Computed values

* monoclinic HfO₂(1̄11) hydroxylated to 2.3 bridged and 2.3 terminal OH groups/nm², N atom (bonded to C and Mo; one of 2 alike) of intact adsorbed Mo(NtBu)2(NMe2)2, coverage 0.57 per nm²: r²SCAN ΔSCF on r²SCAN+rVV10 geometries (remark: its lab check passed, but had no case like this) N 1s BE (vs. E_vac of the adsorbate-free surface, one-point calibration to experiment) 402.08 eV